We ran DD-PBE0 on HSE06 geometries on Be on In's site in bixbyite In2O3 (space group Ia-3) (charge 0, spin 1/2, on the In site with 6 O at a mean 2.19 Å, about C1 symmetry, nucleus: In with 6 O at 2.09 to 2.21 Å, 2.18 Å from the atom with the most spin) (remark: a lower, rearranged state exists; the isotropic part lacks core polarization) and found that its ¹¹⁵In isotropic hyperfine constant is -106 MHz and its axial component of the ¹¹⁵In hyperfine tensor, (A∥ − a_iso)/2 is -3.34 MHz.